With r²SCAN, we obtain for GaLiSTe in Cc (remark: doubtful) a reciprocal of the direction-averaged inverse hole effective mass of 0.769 m_e.